DFT results

Ta₂S₃ (#182), Hf(Ta) center (site 1 of 3), 1 out of 24 by r²SCAN+SOC (remark: doubtful: it includes the strain energy of another functional's geometry) => ΔE_sub -1.20 eV
TiWO₃(1 0 0) (#12), film thickness 15.6 Å by DFT (PBEsol) => computed energy gap 0.00 eV